DFT results

With r²SCAN, we obtain for monoclinic Mg<sub>3</sub>In<sub>7</sub> [No. 12] an imaginary part of the interband dielectric function at 0.5 eV of 169, an imaginary part of the interband dielectric function at 0.75 eV of 124, an imaginary part of the interband dielectric function at 1 eV of 80, an imaginary part of the interband dielectric function at 1.25 eV of 49, an imaginary part of the interband dielectric function at 1.5 eV of 35 and an imaginary part of the interband dielectric function at 2 eV of 15. Calculations on ZrPd4Al3 [R-3m] with r²SCAN yield an imaginary part of the interband dielectric function at 3 eV of 11 and an imaginary part of the interband dielectric function at 5 eV of 7.4. Calculations on orthorhombic CaNiGeSi [No. 63] with r²SCAN yield an imaginary part of the interband dielectric function at 3 eV of 11 and an imaginary part of the interband dielectric function at 5 eV of 7.9. Calculations on SrRh2B2 [I4/mmm] with r²SCAN yield an imaginary part of the interband dielectric function at 0.5 eV of 39, an imaginary part of the interband dielectric function at 0.75 eV of 23, an imaginary part of the interband dielectric function at 1 eV of 17, an imaginary part of the interband dielectric function at 1.25 eV of 14, an imaginary part of the interband dielectric function at 1.5 eV of 10 and an imaginary part of the interband dielectric function at 2 eV of 12.